RPBE//r2SCAN+rVV10 gives the etch step (*N)2(*NH)Si(NH2) + H2O(g) → (*N)2(*NH)Si(OH) + NH3(g) (H2O replacing NH2) on amorphous Si3N4 with NH2 and NH surface densities of 4.3 and 4.3 nm⁻² (scission of the 1.71 Å bond at the Si with starting Si-N bonds of 1.71, 1.71, 1.81 and 1.85 Å, in-plane cell area 1.16 nm²) (remark: not checked against measurements; one patch of a glass that a learned potential made; one site of one small amorphous model; the surface is metastable, as it has a lower form) an E_ads = E(surface + reactant) − E(surface) − E(reactant) of -0.14 eV and an energy of the separated products relative to the separated reactants for the best site found of -0.68 eV.
PBE0-D3(BJ) predicts that the gas-phase reaction Mg(dmap)2 + H2O → Mg(OH)(dmap) + Hdmap (dmap: 1-dimethylamino-2-propoxo) (remark: not checked against measurements; the saddle lies below the separated products; the reactants first form a complex; the barrier from the reactants' complex may be much higher) has a single-step enthalpy barrier at 298 K from separated reactants of -74.7 kJ/mol and an entropy of activation at 298 K and 1 bar (elementary step, from separated reactants) of -158 J/(mol K).